Within harmonic transition-state theory on optB88-vdW//rev-vdW-DF2, the surface reaction CO(ads) → C(ads) + O(ads) on Ru(10-15) with CO preadsorbed at a coverage of 8.9 nm⁻² (surface cell area 1.35 nm²) (remark: the same calculation in rev-vdW-DF2 missed its lab check on clean surfaces' barriers; the layer rearranges into a higher form than its reference, and a lower one may exist; the search may have missed a lower arrangement of the layer; any barrier to entering the layer is left out) is found to have a log10 of the reactive sticking coefficient at 300 °C, neglecting site blocking by the layer of -0.9.
Within harmonic transition-state theory on optB88-vdW//rev-vdW-DF2, the reaction MoO2Br2* → MoO2Br* + Br* on Mo(110) precovered with 10.7 NH per nm² (1.12 nm² cell) (remark: the same calculation in rev-vdW-DF2 missed its lab check on clean surfaces' barriers; the barrier may be far too high, as the path may not begin at the reactant's lowest pose; the saddle has no imaginary mode on a rigid slab; the layer rearranges into a higher form than its reference, and a lower one may exist; may be too fast, as any rise to the separated fragments isn't counted) is found to have a log10 of the reactive sticking coefficient at 300 °C, neglecting site blocking by the layer of 0.0.
Within harmonic transition-state theory on r2SCAN+rVV10//rev-vdW-DF2, the reaction Rh(acac)(cod)* → Rh(acac)* + cod* on Rh(111) precovered with 10.2 Si per nm² (1.57 nm² cell, acac: acetylacetonate, cod: 1,5-cyclooctadiene) (remark: the same calculation in rev-vdW-DF2 missed its lab check on clean surfaces' barriers; the barrier may be far too high, as the path may not begin at the reactant's lowest pose; the surface itself rearranges; only an estimate, as no saddle converged; the slab's lower magnetic state isn't used; may be too fast, as any rise to the separated fragments isn't counted) is found to have a log10 of the reaction probability per gas-surface collision at 300 °C of 0.0.